First-principles data

Q: What does ωB97M-V//r²SCAN+rVV10 give for the ligand transfer F* + SnCl2 → Cl* + SnFCl, which hands Cl to a top Li atom (originally bonded to 5 F) on LiF(100) facet (1.18 nm² surface cell) (remark: not checked against measurements; the product has a lower form)?
A: The ΔE (separated reactants → separated products) is 2.16 eV.

Task: estimate the RPBE//rev-vdW-DF2 result for the reaction SiH3SiH* → SiH3* + SiH* on Si-terminated HfSi(210) (axes b < c < a) (remark: not checked against measurements; an adsorbate has partly split).
Answer: ΔEr (each adsorbed species calculated separately) 0.18 eV

Task: estimate the rev-vdW-DF2//r²SCAN+rVV10 result for the etch step (*Ge)(*Si)(*SiF)SiF + F(g) → (*Ge)(*SiF)SiF2 + *Si• (F• breaking the Si-Si back bond; Ge in place of one of the site's Si neighbours) on Si(100)-(2×1), with one F on each dimer atom (1.18 nm² cell) (remark: not checked against measurements).
Answer: reaction energy from separated reactants to product -3.86 eV

Task: estimate the r²SCAN+rVV10 result for the reaction Se-Se + CH3OH → Se-OCH3 + H-Se of one molecule with one Se-Se bond in GeSe2 in non-crystalline form (mean value for 3 representative bonds) (remark: this method missed its lab check on reaction energies; a learned potential made the glass; at some sites it includes a lasting rearrangement of the glass).
Answer: product-state energy with the free molecule plus empty glass as the zero of energy (negative = more stable) 1.11 eV